Computed values

Ca₅Sb₂P (Pnma) by r2SCAN+rVV10 => number of interstitial electrons per formula unit 0.32
SnInY (P3m1) by DFT-r2SCAN => Sn 5s PDOS per atom integrated over occupied states 1.3, barycentre of the filled part of the Sn 5s band referenced to the Fermi energy -8.28 eV, Sn 5p PDOS per atom integrated over occupied states 2.8, barycentre of the filled part of the Sn 5p band referenced to the Fermi energy -3.29 eV
Pd4Cu3Ge2 (C2/m) by DFT-r2SCAN (remark: metallic, and in good metals electrons carry most of the heat) => K/μ 3.39, longitudinal wave speed cL 4.73 km s⁻¹, transverse elastic wave velocity vt 2.18 km s⁻¹, vm 2.45 km s⁻¹, characteristic Debye temperature Θ 305 K, lower limit of lattice thermal conductivity 0.88 W/mK
ScVP (P4/nmm) by DFT-r2SCAN => second-order elastic constant C11 212 GPa, second-order elastic constant C12 160 GPa, second-order elastic constant C13 74.3 GPa, second-order elastic constant C33 291 GPa, second-order elastic constant C44 104 GPa, second-order elastic constant C66 152 GPa
Cs2PuO3 (Cmc21) by r2SCAN+U => average Bader volume of Cs 35.1 Å³, average Bader volume of Pu 19.0 Å³, average Bader volume of O 18.1 Å³
Cs2KRhH6 (Fm-3m) by DFT-r2SCAN => highest zero-field quadrupole resonance frequency of the H nuclei 0.056 MHz
VCa₂O₄Br (Pbcm) by r2SCAN shifted to the HSE06 gap => refractive index for 589 nm light polarised parallel to the a-axis 2.02, real part of the refractive index for E ∥ b at 589 nm 1.97, RI at 589 nm (along c) 1.98
ZrSc₃Sb₄ (Cmmm) by r2SCAN+rVV10 => nearest-neighbour bond length d(Sc–Sb) 2.92 Å, nearest-neighbour bond length d(Zr–Sb) 2.93 Å
Ni2Pd6Au (C2/m) by DFT-r2SCAN => smallest nickel–nickel separation d_min 2.58 Å, nearest-neighbour bond length d(Ni–Pd) 2.59 Å, nearest-neighbour bond length d(Pd–Au) 2.78 Å
PtRh₂Mg₃GdLa₂ (Amm2) by DFT-r2SCAN => magnitude of the Gd spin magnetic moment with spin-orbit coupling 7.10 μB, net spin moment with SOC 7.40 μB per formula unit
HfCoCuAl (P-3m1) by DFT-r2SCAN => second-order elastic constant C11 245 GPa, second-order elastic constant C12 84.7 GPa, second-order elastic constant C13 88.2 GPa, second-order elastic constant C33 258 GPa, second-order elastic constant C44 75.0 GPa, second-order elastic constant C14 -3.1 GPa
Sc4Rh2Ga (R-3m) by DFT-r2SCAN => cell volume per atom 19.1 Å3/atom
LaNiRu (Imma) by DFT-r2SCAN => second-order elastic constant C11 202 GPa, second-order elastic constant C12 115 GPa, second-order elastic constant C13 123 GPa, second-order elastic constant C22 143 GPa, second-order elastic constant C23 102 GPa, second-order elastic constant C33 154 GPa
InAuPt₂ (P4/mmm) by DFT-r2SCAN => CIE L* 82, redness (a*) 0.00, CIELAB b* 5, chroma (C*ab) 5
Ti₂SbSe₂ (R3̄m) by r2SCAN+rVV10 => magnitude of the Ti spin magnetic moment with spin-orbit coupling 0.51 μB
C₁₂H₁₃ClN₂O₄ (P2₁) by r2SCAN+rVV10 => electron effective mass m* 5.80 m0
CeAg₂K₃Cl₉ (P3̄m1) by r2SCAN+rVV10 => calculated band gap 0.25 eV
L12 trititanium aluminide (Pm3̄m) by DFT-r2SCAN => net spin moment 0.00 μB/atom
Pt₅Rh₂Co (Fmmm) by DFT-r2SCAN => mean Bader effective charge QB of Co 0.72 e, mean Bader effective charge QB of Rh 0.20 e, mean Bader effective charge QB of Pt -0.22 e
InLaO (P4/nmm) by DFT-HSE06 => calculated band gap 0.00 eV
Au₃Ca₄Ge (I4/mmm) by DFT-r2SCAN => interband imaginary permittivity ε″ at 0.5 eV 57, interband imaginary permittivity ε″ at 0.75 eV 36, interband imaginary permittivity ε″ at 1 eV 49, interband imaginary permittivity ε″ at 1.25 eV 44, interband imaginary permittivity ε″ at 1.5 eV 25, interband imaginary permittivity ε″ at 2 eV 7.1
CoPb₂TeO₆ (P1̄) by r2SCAN+U => electron effective mass m* 0.64 m0
PuBi₆O₁₂ (P1̄) by r2SCAN+U => average Bader volume of Bi 19.5 Å³, average Bader volume of Pu 14.1 Å³, average Bader volume of O 14.7 Å³
Fr₂OHCl (P2₁/m) by r2SCAN+rVV10 => calculated minimum direct band gap 3.76 eV, calculated band-gap energy (incl. SOC) 3.47 eV, calculated minimum direct band gap with spin-orbit coupling 3.71 eV